Computed values

When orthorhombic strontium zirconium tin oxide Sr₂ZrSnO₆ (Amm2, orthorhombic) is calculated with MACE-MPA-0 (machine-learned potential), the lowest optical phonon frequency at Γ (imaginary shown as negative) is 26.56 cm⁻¹.